Calculated properties

Cs₂KCu₃As₂ (#166) was studied in PET-OMat-S (machine-learned potential), where its elastic modulus C11 equals 27.99 GPa, its elastic modulus C12 equals 7.84 GPa, its elastic modulus C13 equals 15.72 GPa, its elastic modulus C33 equals 43.34 GPa, its elastic modulus C44 equals 4.46 GPa and its maximum zone-centre vibrational frequency of the computational cell equals 273.2 cm^-1. LiBaIrH₆ (#216) was studied in PBEsol, where its elastic modulus C11 equals 66.15 GPa, its elastic modulus C12 equals 24.08 GPa and its elastic modulus C44 equals -394.4 GPa. Ag₂SnSb₂ (#166) was studied in PET-OMat-S (machine-learned potential) (remark: doubtful: it relaxed to a cell whose proportions differ from the given one's by over 8%), where its elastic modulus C11 equals 73.53 GPa, its elastic modulus C12 equals 45.27 GPa, its elastic modulus C13 equals 48.85 GPa, its elastic modulus C33 equals 50.99 GPa and its elastic modulus C44 equals -0.01 GPa. dizirconium carbide (Zr₂C) (#166) was studied in PET-OMAD-S (machine-learned potential), where its elastic modulus C11 equals 217.8 GPa, its elastic modulus C12 equals 55.95 GPa, its elastic modulus C13 equals 58.13 GPa, its elastic modulus C33 equals 171.9 GPa and its elastic modulus C44 equals 0.63 GPa. Ba₄C₃F (#221) was studied in LDA (remark: doubtful: the cell is unstable against strain in DFT), where its elastic modulus C11 equals 24.57 GPa, its elastic modulus C12 equals 66.93 GPa and its elastic modulus C44 equals 21.90 GPa. Within PET-OMat-S (machine-learned potential), CaAuAg3 (I4mm) is found to have an elastic modulus C11 of 59.44 GPa, an elastic modulus C12 of 63.56 GPa, an elastic modulus C13 of 56.41 GPa, an elastic modulus C33 of 97.77 GPa and an elastic modulus C44 of 19.46 GPa. NaAgCdSiTe₄ (#82) was studied in PBEsol, where its elastic modulus C11 equals 49.33 GPa, its elastic modulus C12 equals 32.49 GPa, its elastic modulus C13 equals 29.92 GPa, its elastic modulus C33 equals 33.09 GPa and its elastic modulus C44 equals -0.04 GPa. Within r²SCAN, Zn₃SnTe₄ (#121) (remark: doubtful: the cell is unstable against strain in DFT) is found to have an elastic modulus C11 of 52.85 GPa, an elastic modulus C12 of 36.16 GPa, an elastic modulus C13 of 35.87 GPa, an elastic modulus C33 of 49.85 GPa and an elastic modulus C44 of -28.04 GPa. Pb2HgSnTe4 (R3m) was studied in PET-MAD-S 1.6 (machine-learned potential), where its elastic modulus C11 equals 46.91 GPa, its elastic modulus C12 equals 41.48 GPa, its elastic modulus C13 equals 31.93 GPa, its elastic modulus C33 equals 56.18 GPa and its elastic modulus C44 equals -0.53 GPa. Within SevenNet-0 (machine-learned potential), LuWN₃ (#161) is found to have an elastic modulus C11 of 186.5 GPa, an elastic modulus C12 of 129.7 GPa, an elastic modulus C13 of 80.17 GPa, an elastic modulus C33 of 144.8 GPa and an elastic modulus C44 of 1.63 GPa. Ir2CuPt (Fm-3m) was studied in PBEsol (remark: doubtful: the cell is unstable against strain in DFT), where its elastic modulus C11 equals 143.5 GPa, its elastic modulus C12 equals 368.0 GPa and its elastic modulus C44 equals 80.25 GPa. Within PET-MAD-S 1.6 (machine-learned potential), K₂InF₅ (#123) (remark: doubtful: the cell is unstable against strain in DFT) is found to have an elastic modulus C11 of 38.68 GPa, an elastic modulus C12 of 4.51 GPa, an elastic modulus C13 of 7.91 GPa, an elastic modulus C33 of 128.4 GPa and an elastic modulus C44 of -5.09 GPa. Na₂BaSiSe₄ (#121) was studied in PET-OMAD-S+D3(BJ) (machine-learned potential), where its elastic modulus C11 equals 66.63 GPa, its elastic modulus C12 equals 22.72 GPa, its elastic modulus C13 equals 18.64 GPa, its elastic modulus C33 equals 48.99 GPa and its elastic modulus C44 equals 11.35 GPa. NbRhCu (#107) was studied in PBEsol (remark: doubtful: the cell is unstable against strain in DFT), where its elastic modulus C11 equals 186.3 GPa, its elastic modulus C12 equals 258.9 GPa, its elastic modulus C13 equals 161.6 GPa, its elastic modulus C33 equals 358.7 GPa and its elastic modulus C44 equals 79.25 GPa. YLaInSn (F-43m) was studied in PBEsol (remark: doubtful: the cell is unstable against strain in DFT), where its elastic modulus C11 equals 49.21 GPa, its elastic modulus C12 equals 65.09 GPa and its elastic modulus C44 equals 25.24 GPa. SrAg2Te2 (P-3m1) was studied in PBEsol (remark: doubtful: the cell is unstable against strain in DFT), where its elastic modulus C11 equals 71.02 GPa, its elastic modulus C12 equals 38.70 GPa, its elastic modulus C13 equals 34.03 GPa, its elastic modulus C33 equals 68.81 GPa and its elastic modulus C44 equals -18.86 GPa. TaNb₂TiC₄ (#156) was studied in PBEsol (remark: doubtful: the cell is unstable against strain in DFT), where its elastic modulus C11 equals 238.8 GPa, its elastic modulus C12 equals 356.8 GPa, its elastic modulus C13 equals 64.99 GPa, its elastic modulus C33 equals 356.4 GPa and its elastic modulus C44 equals 73.72 GPa. Within PET-MAD-S 1.6 (machine-learned potential), RbBa₂O₆At (#148) is found to have an elastic modulus C11 of 96.52 GPa, an elastic modulus C12 of 51.20 GPa, an elastic modulus C13 of 35.07 GPa, an elastic modulus C33 of 83.05 GPa and an elastic modulus C44 of 5.85 GPa. BeZn2PbTe4 (P-42m) was studied in PET-OMat-S (machine-learned potential) (remark: doubtful: the cell is unstable against strain in DFT), where its elastic modulus C11 equals 52.70 GPa, its elastic modulus C12 equals 32.85 GPa, its elastic modulus C13 equals 30.79 GPa, its elastic modulus C33 equals 42.81 GPa and its elastic modulus C44 equals 6.58 GPa. Ag4RhCu (I422) was studied in PBEsol (remark: doubtful: the cell is unstable against strain in DFT), where its elastic modulus C11 equals 134.5 GPa, its elastic modulus C12 equals 149.6 GPa, its elastic modulus C13 equals 95.92 GPa, its elastic modulus C33 equals 192.1 GPa and its elastic modulus C44 equals 16.46 GPa. ordered LaIn₀.₅Al₀.₅ (#123) was studied in PET-MAD-S 1.6 (machine-learned potential) (remark: doubtful: it relaxed to a cell whose proportions differ from the given one's by over 8%), where its elastic modulus C11 equals 40.44 GPa, its elastic modulus C12 equals 62.05 GPa, its elastic modulus C13 equals 40.91 GPa, its elastic modulus C33 equals 39.85 GPa and its elastic modulus C44 equals 30.62 GPa. Within HSE06, Ag2BiGaS4 (I-4) (remark: doubtful: the cell is unstable against strain in DFT) is found to have an elastic modulus C11 of 62.36 GPa, an elastic modulus C12 of 46.74 GPa, an elastic modulus C13 of 48.24 GPa, an elastic modulus C33 of 68.60 GPa and an elastic modulus C44 of -7.31 GPa. Within SevenNet-0 (machine-learned potential), V3Mo2 (R-3m) is found to have an elastic modulus C11 of 276.5 GPa, an elastic modulus C12 of 223.5 GPa, an elastic modulus C13 of 204.0 GPa, an elastic modulus C33 of 278.9 GPa and an elastic modulus C44 of 35.54 GPa. Within PBEsol, CdAl₃N (#221) (remark: doubtful: the cell is unstable against strain in DFT) is found to have an elastic modulus C11 of 87.38 GPa, an elastic modulus C12 of 83.10 GPa and an elastic modulus C44 of -46.51 GPa. Ni4SeTe3 (R3m) was studied in PET-OMat-S (machine-learned potential), where its elastic modulus C11 equals 75.43 GPa, its elastic modulus C12 equals 78.89 GPa, its elastic modulus C13 equals 62.58 GPa, its elastic modulus C33 equals 96.71 GPa and its elastic modulus C44 equals -8.09 GPa. K2MgSiTe4 (I-4) was studied in PBEsol (remark: doubtful: the cell is unstable against strain in DFT), where its elastic modulus C11 equals 43.06 GPa, its elastic modulus C12 equals 15.59 GPa, its elastic modulus C13 equals 12.97 GPa, its elastic modulus C33 equals 17.12 GPa and its elastic modulus C44 equals 7.23 GPa. ZrPdNiGe (#216) was studied in PBEsol (remark: doubtful: the cell is unstable against strain in DFT), where its elastic modulus C11 equals 155.7 GPa, its elastic modulus C12 equals 177.9 GPa and its elastic modulus C44 equals -31.34 GPa. HfRhP (F-43m) was studied in SevenNet-l3i5+D3(BJ) (machine-learned potential), where its elastic modulus C11 equals 135.7 GPa, its elastic modulus C12 equals 146.2 GPa and its elastic modulus C44 equals 31.60 GPa. MgAu2O4 (I41/a) was studied in PBEsol (remark: doubtful: the cell is unstable against strain in DFT), where its elastic modulus C11 equals 228.0 GPa, its elastic modulus C12 equals 66.23 GPa, its elastic modulus C13 equals 60.19 GPa, its elastic modulus C33 equals 160.3 GPa and its elastic modulus C44 equals 48.82 GPa. Within PBEsol, RbLiO (#216) (remark: doubtful: the cell is unstable against strain in DFT) is found to have an elastic modulus C11 of 72.33 GPa, an elastic modulus C12 of 19.78 GPa and an elastic modulus C44 of -301.4 GPa. Ba2Lu2O5 (P4/mmm) was studied in MACE-MPA-0 (machine-learned potential), where its elastic modulus C11 equals 139.1 GPa, its elastic modulus C12 equals 149.8 GPa, its elastic modulus C13 equals 57.91 GPa, its elastic modulus C33 equals 127.7 GPa and its elastic modulus C44 equals 40.54 GPa. Within HSE06, ZrRhNiZn (#216) (remark: doubtful: the cell is unstable against strain in DFT) is found to have an elastic modulus C11 of 110.4 GPa, an elastic modulus C12 of 197.2 GPa and an elastic modulus C44 of 65.58 GPa.